aluminium nitride, Co(Al), charge -1, spin 3/2, about C3v symmetry, nucleus: Co with 4 N at 2.02 to 2.03 Å, part of the defect and with the most spin | DD-PBE0 on HSE06 geometries (remark: transition-metal guests' couplings missed their lab check; the orbital term is left out, and may be large) | isotropic hyperfine coupling constant of ⁵⁹Co: -117 MHz | axial part (A_∥ − A_iso)/2 of the ⁵⁹Co hyperfine coupling: -4.05 MHz